Computed values

crystal & space group & system & theory & result \\
\hline
rutile GeO2 & P42/mnm & interstitial Ti & r²SCAN & dNN(Ti–O) at q = +4 1.77 Å; dNN(Ti–O) at q = +2 1.84 Å \\
zircon-type ZrSiO₄ & - & substitutional titanium on the silicon site (Ti_Si) & HSE & dNN(Ti–O) at q = +2 1.76 Å; off-center distance of the Ti dopant, charge state +2 1.03 Å; dNN(Ti–O) at q = 0 1.77 Å; off-center distance of the Ti dopant, charge state 0 0.00 Å; dNN(Ti–O) at q = -1 1.85 Å; off-center distance of the Ti dopant, charge state -1 0.00 Å \\